Computed values

- reaction Rh(EtCp)(cod)* → Rh(EtCp)* + cod* on Rh(211) precovered with 7.9 NH per nm², 1.78 nm² cell, cod: 1,5-cyclooctadiene: harmonic transition-state theory on RPBE//rev-vdW-DF2 (remark: DFT didn't follow the whole path; may be too fast, as any rise to the separated fragments isn't counted; the reactant is unbound in this method, so this means little) log10 of the forward rate constant in s⁻¹ (200 °C) -12.7, log10 of the forward rate constant in s⁻¹ (300 °C) -8.1, log10 of the forward rate constant in s⁻¹ (400 °C) -4.9
- dissociation of adsorbed N2H4 into adsorbed NH2NH and H on NH-precovered Ir(211) (9.1 NH per nm²), lateral cell area: 1.09 nm²: harmonic transition-state theory on RPBE//rev-vdW-DF2 (remark: the layer rearranges into a higher form than its reference, and a lower one may exist) log10 of the forward rate constant in s⁻¹ (200 °C) 2.8, log10 of the forward rate constant in s⁻¹ (300 °C) 4.7, log10 of the forward rate constant in s⁻¹ (400 °C) 6.1, log10 of the backward rate constant in s⁻¹ (300 °C, per site at unit coverages) 7.2